First-principles data

## TiCl$_3$, ultrathin sheet
SevenNet-l3i5 (machine-learned potential) results
average in-plane Young's modulus Y$_{2D}$: 17.02 N/m

## InGaCl6, sheet
DFT-PBEsol results
average in-plane Young's modulus Y$_{2D}$: 22.94 N/m

## CrCl$_3$, ultrathin sheet
DFT (r2SCAN) results
average in-plane Young's modulus Y$_{2D}$: 39.18 N/m
maximum spin magnetic moment on a single atom: 2.961 μ_B